Crystal; Symmetry; Case; Theory; Remark; Result
cubic Sc2O3; Ia-3; F on O's site next to Zr on Sc's site, in its lowest form at each charge; HSE06; "the supercell may bias an open shell's anisotropy; not checked against measurements"; "thermodynamic transition level ε(+1/0) relative to the valence band maximum at a hydrostatic volumetric strain of -1.5% 4.832 eV; thermodynamic transition level ε(+1/0) relative to the valence band maximum at a hydrostatic volumetric strain of +1.5% 4.761 eV; charge transition level ε(+1/0) relative to the VBM at -2% biaxial strain in the (001) plane, most favorable defect orientation 4.790 eV; charge transition level ε(+1/0) relative to the VBM at +2% biaxial strain in the (001) plane, most favorable defect orientation 4.651 eV; ε(+1/0) − E_VBM for the lowest-energy orientation under [110] uniaxial stress at -1% strain 4.786 eV; ε(+1/0) − E_VBM for the lowest-energy orientation under [110] uniaxial stress at +1% strain 4.766 eV"
HfO2; Pca21; Mg on Hf's site next to Y on Hf's site, in its lowest form at each charge; HSE06; "the supercell may bias an open shell's anisotropy; not checked against measurements"; "thermodynamic transition level ε(0/-1) relative to the valence band maximum at a hydrostatic volumetric strain of -1.5% 0.932 eV; thermodynamic transition level ε(0/-1) relative to the valence band maximum at a hydrostatic volumetric strain of +1.5% 0.942 eV; (0/-1) charge transition level above the VBM at -2% biaxial strain in the (001) plane 0.925 eV; (0/-1) charge transition level above the VBM at +2% biaxial strain in the (001) plane 0.923 eV; defect level E(0/-1) − E_v, uniaxially stressed along [100] to -1% strain 0.951 eV; defect level E(0/-1) − E_v, uniaxially stressed along [100] to +1% strain 0.924 eV"
zinc-blende ZnSe; F-43m; vacancy of Se next to interstitial H, in its lowest form at each charge; HSE06; not checked against measurements; "thermodynamic transition level ε(+1/-1) relative to the valence band maximum at a hydrostatic volumetric strain of -1.5% 2.032 eV; thermodynamic transition level ε(+1/-1) relative to the valence band maximum at a hydrostatic volumetric strain of +1.5% 2.142 eV; charge transition level ε(+1/-1) relative to the VBM at -2% biaxial strain in the (001) plane, most favorable defect orientation 1.902 eV; charge transition level ε(+1/-1) relative to the VBM at +2% biaxial strain in the (001) plane, most favorable defect orientation 2.029 eV; ε(+1/-1) − E_VBM for the lowest-energy orientation under [110] uniaxial stress at -1% strain 2.031 eV; ε(+1/-1) − E_VBM for the lowest-energy orientation under [110] uniaxial stress at +1% strain 2.074 eV"
α-quartz silicon dioxide; P3221; Ga(Si)–As(Si) center, lowest formation energy configuration for each q; HSE06; "the pair may not be bound; its two charges lie on unlike sites or axes; not checked against measurements"; "thermodynamic transition level ε(0/-2) relative to the valence band maximum at a hydrostatic volumetric strain of -1.5% 5.435 eV; thermodynamic transition level ε(0/-2) relative to the valence band maximum at a hydrostatic volumetric strain of +1.5% 5.372 eV; (0/-2) charge transition level above the VBM at -2% biaxial strain in the (001) plane 5.452 eV; (0/-2) charge transition level above the VBM at +2% biaxial strain in the (001) plane 5.349 eV; ε(0/-2) − E_VBM for the lowest-energy orientation under [100] uniaxial stress at -1% strain 5.415 eV; ε(0/-2) − E_VBM for the lowest-energy orientation under [100] uniaxial stress at +1% strain 5.385 eV"
β-Ga2O3; C2/m; Sn on Ga's site next to Zn on Ga's site, in its lowest form at each charge; HSE06; "the pair may not be bound; the supercell may bias an open shell's anisotropy; its two charges lie on unlike sites or axes; not checked against measurements"; "thermodynamic transition level ε(+2/+1) relative to the valence band maximum at a hydrostatic volumetric strain of -1.5% 0.314 eV; thermodynamic transition level ε(+2/+1) relative to the valence band maximum at a hydrostatic volumetric strain of +1.5% 0.392 eV; (+2/+1) charge transition level above the VBM at -2% biaxial strain in the (001) plane 0.212 eV; defect level E(+2/+1) − E_v, uniaxially stressed along [100] to -1% strain 0.310 eV; defect level E(+2/+1) − E_v, uniaxially stressed along [100] to +1% strain 0.396 eV"
diamond-cubic Ge; Fd-3m; Ni on Ge's site, in its lowest form at each charge; HSE06; the spin is unsure; "thermodynamic transition level ε(-1/-2) relative to the valence band maximum at a hydrostatic volumetric strain of -1.5% 0.374 eV; thermodynamic transition level ε(-1/-2) relative to the valence band maximum at a hydrostatic volumetric strain of +1.5% 0.320 eV; charge transition level ε(-1/-2) relative to the VBM at -2% biaxial strain in the (001) plane, most favorable defect orientation 0.382 eV; charge transition level ε(-1/-2) relative to the VBM at +2% biaxial strain in the (001) plane, most favorable defect orientation 0.247 eV; ε(-1/-2) − E_VBM for the lowest-energy orientation under [110] uniaxial stress at -1% strain 0.318 eV; ε(-1/-2) − E_VBM for the lowest-energy orientation under [110] uniaxial stress at +1% strain 0.321 eV"
wurtzite aluminum nitride; -; S(N)–Ge(Al) center, lowest formation energy configuration for each q; HSE06; not checked against measurements; "thermodynamic transition level ε(0/-1) relative to the valence band maximum at a hydrostatic volumetric strain of -1.5% 5.331 eV; thermodynamic transition level ε(0/-1) relative to the valence band maximum at a hydrostatic volumetric strain of +1.5% 5.157 eV; (0/-1) charge transition level above the VBM at -2% biaxial strain in the (001) plane 5.517 eV; (0/-1) charge transition level above the VBM at +2% biaxial strain in the (001) plane 4.909 eV; ε(0/-1) − E_VBM for the lowest-energy orientation under [100] uniaxial stress at -1% strain 5.276 eV; ε(0/-1) − E_VBM for the lowest-energy orientation under [100] uniaxial stress at +1% strain 5.175 eV"
rutile stannic oxide; P42/mnm; v(Sn)–Ta(Sn) center, lowest formation energy configuration for each q; HSE06; "the supercell may bias an open shell's anisotropy; not checked against measurements"; "thermodynamic transition level ε(-2/-3) relative to the valence band maximum at a hydrostatic volumetric strain of -1.5% 2.125 eV; thermodynamic transition level ε(-2/-3) relative to the valence band maximum at a hydrostatic volumetric strain of +1.5% 2.076 eV; (-2/-3) charge transition level above the VBM at -2% biaxial strain in the (001) plane 2.123 eV; (-2/-3) charge transition level above the VBM at +2% biaxial strain in the (001) plane 2.088 eV; ε(-2/-3) − E_VBM for the lowest-energy orientation under [100] uniaxial stress at -1% strain 2.114 eV; ε(-2/-3) − E_VBM for the lowest-energy orientation under [100] uniaxial stress at +1% strain 2.109 eV"